Calculated properties

homogeneous gas-phase protolytic reaction between Pt(CH₂CHCH₂)₂ and CH₃CH₂OH producing Pt(CH₂CHCH₂)(CH₃CH₂O) and CH₃CHCH₂ by transition-state theory with Eckart tunneling on PBE0-D3(BJ)//ωB97X-D3(BJ) (remark: the same calculation in ωB97M-V missed its lab check on rates) -> log10 of the rate constant in cm³ molecule⁻¹ s⁻¹ (100 °C, high-pressure limit) -22.2, log10 of the rate constant in cm³ molecule⁻¹ s⁻¹ (200 °C, high-pressure limit) -20.6, log10 of the rate constant in cm³ molecule⁻¹ s⁻¹ (300 °C, high-pressure limit) -19.6, log10 of the rate constant in cm³ molecule⁻¹ s⁻¹ (400 °C, high-pressure limit) -18.8
RhCl3 adsorbed on Rh(111) precovered with 6.0 Cl per nm², 1.01 nm² cell by r2SCAN+rVV10//rev-vdW-DF2 (remark: the same calculation in rev-vdW-DF2 missed its lab check on clean surfaces; an adsorbed state may be short-lived; it may split as it lands; the slab's lower magnetic state isn't used) -> change in adsorption energy from the clean surface (positive if weaker) 2.23 eV